Simulation summary

Crystal	Symmetry	Theory	Remark	E_mix (ref. YAl3N4 and YAl3P4, both Cm) [meV atom⁻¹]
YAl3P2N2	Cm	SCAN	doubtful: it includes the strain energy of another functional's geometry	47.05